Computed values

Compound & Case & Theory & Remark & Energy of the transition state less that on the clean surface, both relative to the gas [eV] \\
\hline
the reaction IrF6* → IrF5* + F* on Al/Ir-terminated IrAl(110) precovered with 2.9 CH3CH(CH2)CH3 per nm² & 1.02 nm² cell & optB88-vdW//rev-vdW-DF2 & the same calculation in rev-vdW-DF2 missed its lab check on clean surfaces' barriers; the clean surface's value is doubtful & -0.90 \\